Al4As3Sb in Pmm2 by DFT-r2SCAN => a-axis lattice constant 4.102 Å, b-axis length 8.214 Å, unit-cell parameter c 5.796 Å, ρ_calc 3.864 g/cm³, average nearest-neighbor distance ⟨d_NN⟩ 2.487 Å, minimum distance from Al to its nearest neighbors 2.451 Å